First-principles data

r²SCAN predicts that an O dangling bond (backed by one Si) with added H near the interface of SiO2 on Si(001) (4.0 Å into the amorphous SiO2 from interface 1) (remark: one site in one model; a lower structure may be missing; the defect moves or rebonds away from this site; the same calculation in HSE06 missed its lab check) has a binding energy (positive if bound) relative to interstitial H 2.3 Å into the amorphous SiO2 (Fermi level at the CBM of Si) of 2.34 eV.